First-principles data

compound	symmetry	system	functional	remark	result	expt.
Al3As2Sb	No. 20	-	PBEsol	-	m_h* (harmonic average over directions) 0.208 m_0; energy relative to the I-4m2 ordering -7.056 meV/atom	-
Sc2GaAlO6	R3	-	LDA	doubtful	m_h* (harmonic average over directions) 1.937 m_0	-
B3PAsSb	P3m1	-	PBEsol	-	m_h* (harmonic average over directions) 0.266 m_0; Hill-averaged shear modulus G_H 114.3 GPa; VRH Young's modulus 266.4 GPa; elastic modulus C11 292.3 GPa; elastic modulus C12 55.34 GPa	-
HfGeSi2O8	No. 44	at 5 GPa	PBEsol	-	m_h* (harmonic average over directions) 1.523 m_0	-
Ge3Si3N8	No. 5	shear strain of +3% between the [010] and [001] directions	PBE	doubtful	m_h* (harmonic average over directions) 1.286 m_0	-
Cd4S3Se	No. 160	-	PBE	-	m_h* (harmonic average over directions) 0.314 m_0	-
calcite-type GaBO3	R-3c	+2.4% biaxial strain in the (0001) plane	PBEsol	doubtful	m_h* (harmonic average over directions) 1.459 m_0	-
Mg4CdZnO6	No. 10	-	LDA	-	m_h* (harmonic average over directions) 1.038 m_0	-
Na3AlCSe	No. 46	-	PBEsol	-	m_h* (harmonic average over directions) 1.645 m_0	-
Ge2SeTe	Cm	-	LDA	doubtful	m_h* (harmonic average over directions) 0.078 m_0	-
SnWO5	No. 6	(001) in-plane biaxial strain of -0.8%	r2SCAN	doubtful	m_h* (harmonic average over directions) 2.076 m_0	-
wurtzite MgTe	-	(0001) in-plane biaxial strain of +1%	revPBE	-	m_h* (harmonic average over directions) 0.418 m_0; energy difference ΔE with respect to the unstrained lattice 1.224 meV/atom; average in-plane stress (tensile positive) 0.541 GPa	-
GaP	No. 166	at 4 GPa	PBE	-	m_h* (harmonic average over directions) 0.245 m_0	GaP (F-43m) at ambient pressure: hole mass 0.5 m_e (mean value)
CsSnClI2	Pmmm	-	PBE	-	m_h* (harmonic average over directions) 0.392 m_0; Hill-averaged shear modulus G_H 5.80 GPa; VRH Young's modulus 15.48 GPa; isotropic Poisson ratio (VRH) 0.334; longitudinal sound velocity v_l (polycrystalline) 2.387 km/s	-
InGa3Al4N8	No. 8	ε_[001] = +1%, uniaxial	PBEsol	-	m_h* (harmonic average over directions) 0.752 m_0; energy difference ΔE with respect to the unstrained lattice 0.936 meV/atom; applied uniaxial stress (σ > 0 for tension) 2.749 GPa	-
MgZn5O6	No. 146	(0001) in-plane biaxial strain of -2%	PBE	-	m_h* (harmonic average over directions) 0.633 m_0	-
InAuS3	No. 9	(001) in-plane biaxial strain of +0.75%	AM05	doubtful	m_h* (harmonic average over directions) 1.259 m_0	-
InCl	No. 139	-	LDA	-	m_h* (harmonic average over directions) 0.521 m_0	-
GaAl7P8	No. 6	ε_[010] = +2%, uniaxial	LDA	-	m_h* (harmonic average over directions) 0.398 m_0	-
Li8GeO6	No. 148	-	PBEsol	doubtful	m_h* (harmonic average over directions) 2.507 m_0	-
Pb2BiTaO6	No. 25	-	rev-vdW-DF2	-	m_h* (harmonic average over directions) 1.415 m_0	-
Hf2GeSiO8	No. 82	-	PBEsol	doubtful	m_h* (harmonic average over directions) 1.415 m_0	-
GeSn2S3Se3	No. 8	with the lattice vectors of ZrSn2S3Se3	rev-vdW-DF2	-	m_h* (harmonic average over directions) 1.200 m_0	-
Hf2ZrGeO8	P2/m	-0.5% biaxial strain in the (001) plane	PBEsol	-	m_h* (harmonic average over directions) 1.890 m_0; energy difference ΔE with respect to the unstrained lattice 0.619 meV/atom; average in-plane stress (tensile positive) -1.497 GPa	-